First-principles data

compound; functional; remark; result; measured
PtS2 (0001)/RbSmO2 (0001); r²SCAN+rVV10 with HSE06 band edges; 4f levels left out; "valence-band edge of PtS2 above that of RbSmO2 -0.20 eV; conduction-band edge of PtS2 above that of RbSmO2 -3.89 eV"; -
CdTe (110)/InSb (110); r²SCAN+rVV10 with dielectric-dependent hybrid r²SCAN band edges; -; valence-band edge of CdTe above that of InSb -0.91 eV; the interface of InSb with CdTe: valence band offset 0.87 eV (InSb's edge is the higher)